Simulation summary

According to r²SCAN+rVV10, Hf(NEt2)4 adsorbed on hydroxylated monoclinic ZrO2(-111), with 4.5 bridging OH per nm² (coverage 0.56 per nm², intact) (remark: at best metastable, as a reacted form is lower in r2SCAN+rVV10) has a shortest adsorbate–surface N–Zr distance of 2.56 Å, a shortest adsorbate–surface Hf–O distance of 2.26 Å, a largest adsorption-induced change in Hf-N bond length of 0.233 Å, a largest adsorption-induced change in C-N bond length of 0.040 Å and a largest adsorption-induced change in C-H bond length of -0.014 Å.